{"formula": "tetragonal Ag2ZnP2O7 (silver zinc pyrophosphate)", "sg": "P4_2/mnm", "case": "gap: own, wavelength: 486, thickness: 500", "xc": "r²SCAN with independent particles and r²SCAN's gap, at long wavelengths", "index of refraction n(λ → ∞) at the independent-particle level": 1.78, "long-wavelength birefringence in the independent-particle approximation": 0.014}
{"formula": "trigonal Nb2C (diniobium carbide)", "sg": "P-3m1", "xc": "r²SCAN+rVV10, from the Fermi surface", "mean free-carrier plasma frequency ωpl [eV]": 3.11}
{"formula": "MgPt2ZnSn2", "sg": "P-4m2", "xc": "r²SCAN+rVV10", "density ρ [g/cm³]": 9.96, "energy relative to competing phases [meV per atom]": 17, "cohesion energy [eV per atom]": 4.38, "DOS(EF) [per eV per atom]": 0.37}
{"formula": "rhombohedral CoAgK2F6", "sg": "R-3", "xc": "r²SCAN+rVV10", "V/N [Å^3/atom]": 14.1}